Simulation summary

| Crystal | Symmetry | Case | Method | Remark | Substitution energy [eV] |
|---|---|---|---|---|---|
| cubic La2ZnGe (lanthanum zinc germanide) | Fm-3m | Gd_La defect, 1-in-16 replacement | PET-OMat-S (machine-learned potential) | - | 0.09 |
| trigonal MgHg2Zn3Te6 (magnesium mercury zinc telluride) | P3m1 | In_Hg defect (site 2 of 2), 1-in-8 replacement | PBEsol | doubtful | 0.27 |
| monoclinic ordered SnS0.75Se0.5Te0.75 | Cm | Ga_Sn defect (next to 3 S, 2 Se and 1 Te), 1-in-8 replacement | PBEsol | - | 0.07 |
| Nb6CN5 | P-6m2 | O substituting for N (site 2 of 3), 1 in 20 | r2SCAN+rVV10 | - | -1.53 |
| 1T-NbS2 | P-3m1 | Sb substituting for S, 1 in 18 | rVV10 | - | 1.97 |
| monoclinic ordered NbWS2.5Se1.5 | Pm | P_Se defect (site 1 of 3), 1-in-6 replacement | PET-OMAD-S (machine-learned potential) | doubtful: it includes the strain energy of another functional's geometry | 1.51 |
| trigonal intermetallic YPt2Al3 | P-3m1 | Sn_Al defect, 1-in-27 replacement | PET-OMat-S (machine-learned potential) | - | 0.96 |
| Li5HF4 | R-3m | Zn substituting for Li (site 2 of 3), 1 in 20 | N12 | doubtful: it includes the strain energy of another functional's geometry | 3.81 |
| tetragonal ordered Mg0.5Cd0.25Zn0.25Se | I-42m | S_Se defect, 1-in-16 replacement | MACE-MPA-0 (machine-learned potential) | - | -0.15 |
| Y2PdGa7 | P-4m2 | Al substituting for Ga (site 2 of 5), 1 in 28 | HSE06 | - | -0.03 |
| orthorhombic Ca2Pt7GaP3 (calcium platinum gallium phosphide) | F222 | Sb_P defect (4-fold site), 1-in-12 replacement | PBEsol | doubtful: it relaxed to a cell whose proportions differ from the given one's by over 8% | 1.82 |
| trigonal InGa2P2As | P3m1 | Si_As defect (site 2 of 2), 1-in-6 replacement | PET-OMat-S (machine-learned potential) | - | 1.25 |
| rhombohedral intermetallic FeGa | R-3m | Ru_Fe defect (site 1 of 3), 1-in-13 replacement | r2SCAN | - | 0.25 |
| wurtzite AlN | P63mc | Au substituting for Al, 1 in 36 | r2SCAN | - | 8.66 |
| Y4In2O | P21/m | P substituting for O, 1 in 4 | r2SCAN | - | 4.56 |
| tetragonal ZnSnSb2 (zinc tin antimonide) | I-42d | Pd_Zn defect, 1-in-10 replacement | PET-OMat-S (machine-learned potential) | - | 0.21 |
| cubic intermetallic PdAu7 | Fm-3m | Pt_Pd defect, 1-in-4 replacement | PBEsol | - | 0.42 |
| cubic ZrC | - | S_C defect, 1-in-16 replacement | TM | doubtful: it includes the strain energy of another functional's geometry | -1.37 |
| tetragonal intermetallic Sr2Cu | I4/mcm | Mn_Cu defect, 1-in-8 replacement | HSE06 | - | 0.52 |
| CaRuBN | P4/nmm | C substituting for N, 1 in 8 | r2SCAN | - | 3.50 |
| rhombohedral Al6Ge5 (aluminum germanide) | R-3c | Pd_Ge defect (4-fold site), 1-in-20 replacement | SCAN | doubtful: it includes the strain energy of another functional's geometry | -0.06 |
| hexagonal intermetallic BaNi2Al9 | P6/mmm | Cu_Ni defect, 1-in-4 replacement | LAK | doubtful: it includes the strain energy of another functional's geometry | 1.62 |
| monoclinic ordered ZnS0.375Te0.625 | Pm | Cu_Zn defect (site 6 of 8), 1-in-16 replacement | r2SCAN+rVV10 | - | 1.11 |
| trigonal intermetallic In2CuAu3Sn3 | P3m1 | Mg_In defect (4-fold site), 1-in-8 replacement | HSE06 | doubtful | -0.70 |
| tetragonal intermetallic Sc3ZnAl2 | P4/mmm | Li_Zn defect, 1-in-4 replacement | OFR2 | doubtful: it includes the strain energy of another functional's geometry | 0.79 |
| triclinic ordered InP0.5Sb0.5 | P1 | S_Sb defect (site 2 of 2), 1-in-9 replacement | rMS-RPBEl | doubtful: it includes the strain energy of another functional's geometry | -0.22 |
| cubic Fr2LiYAt6 | Fm-3m | Se_At defect, 1-in-24 replacement | mBEEF | doubtful: it includes the strain energy of another functional's geometry | 1.84 |
| MnTa2S4Se2 | P3m1 | Zr substituting for Ta (site 1 of 2), 1 in 8 | SevenNet-0 (machine-learned potential) | not the ground state; doubtful: it includes the strain energy of another functional's geometry | -0.74 |
| tetragonal ordered Ga0.625Al0.375As | P-4m2 | Bi_As defect (next to 1 Al and 3 Ga), 1-in-32 replacement | r2SCAN+rVV10 | doubtful: it includes the strain energy of another functional's geometry | 1.42 |
| tetragonal intermetallic ZrPdAg | P4/nmm | W_Zr defect, 1-in-8 replacement | SevenNet-l3i5 (machine-learned potential) | - | 1.69 |
| α-Ti | P63/mmc | Pt_Ti defect, 1-in-36 replacement | SevenNet-l3i5 (machine-learned potential) | - | -2.09 |
| trigonal BaLaZn2Si2 (barium lanthanum zinc silicide) | P-3m1 | Cd_Zn defect, 1-in-8 replacement | r2SCAN+SOC | - | 0.38 |